{"formula": "Zr3Co3In", "sg": "Cmcm", "xc": "r²SCAN", "ΔHf [eV/atom]": -0.20}
{"formula": "RhTe6I3", "sg": "R-3c", "xc": "HSE06+D3", "ΔHf [eV/atom]": -0.26}